Computed values

Task: estimate the PET-OMAD-S (machine-learned potential) result for copper incorporated on the gold sublattice in ZrAu2 (No. 139) (1 out of 18).
Answer: substitution energy E_sub 0.77 eV

Q: What does DFT-HSE06 give for Nb3Ni5Sb5 (C2) (remark: doubtful)?
A: The average electron effective mass is 0.91 m0.

Q: What does DFT-HSE06 give for a neutral iridium monovacancy in ScZrIrAg (No. 216) (relative to the pure elements, supercell of 32 atoms) (remark: doubtful: it includes the strain energy of another functional's geometry)?
A: The ΔE_f is 3.37 eV.

Task: estimate the PET-OMat-S (machine-learned potential) result for Fe4Pt5Ni (No. 123).
Answer: G_VRH 133.5 GPa, E_Hill 340.9 GPa, elastic constant C11 492.8 GPa, elastic constant C12 116.4 GPa, elastic constant C13 187.7 GPa and elastic constant C33 331.0 GPa

Q: What does DFT (LDA) give for silicon incorporated on the arsenic sublattice (site 4 of 4) in Al2PAs (No. 1) (1 out of 8) (remark: doubtful: it includes the strain energy of another functional's geometry)?
A: The substitution energy E_sub is 2.11 eV.

Task: estimate the DFT-HSE06 result for a (10-10) slab of Nb2PtGa3 (No. 194) (thickness t = 8.9 Å).
Answer: E_vac − E_F 4.16 eV

Q: What does DFT (LDA) give for Mg4CdZnO6 (No. 12)?
A: The calculated largest eigenvalue gap in the neighborhood of the Fermi level is 2.500 eV and the calculated energy gap between occupied and unoccupied states is 2.500 eV.

Q: What does DFT-r2SCAN give for Cr substituting for Mn in MnPdO4 (P-1) (1 in 6)?
A: The net magnetic moment of the simulation cell (spin only) is 1 μ_B and the max. atomic spin moment m_s is 2.522 μ_B.